First-principles data

tetragonal ordered Sr2PtCd3Al3.5Ga0.5 (I-42m, no. 121); PBEsol (remark: doubtful); N(E) within ~0.4 eV of EF 0.445 states/eV per atom
tetragonal Sn2Co (I4/mcm, no. 140), ruthenium-on-cobalt substitution, 1 in 8; r2SCAN; N(E) within ~0.4 eV of EF 0.516 states/eV per atom